DFT results

crystal; space group; functional; net magnetic moment [μB per atom]
BaW6O12; I4/m; DFT (r2SCAN); 0.00